Computed values

short-circuited HfN(110)/Hf0.5Zr0.5O2(001)/HfN(110) capacitor with a ferroelectric Pca2_1 film, 8 cation planes thick, ordered alloy, rock-salt HfN strained to fit the film, abrupt single-domain model, polarization counted from cubic fluorite, at the interface that the polarization points toward by r²SCAN+rVV10 (remark: not checked against measurements; the electrode is strained by up to 5.1%; the film reconstructed here) -> areal density of contacts from the film's Hf to the electrode's Hf 11.4 per nm², shortest length of contacts from the film's Hf to the electrode's Hf 3.05 Å, mean length of contacts from the film's Hf to the electrode's Hf 3.41 Å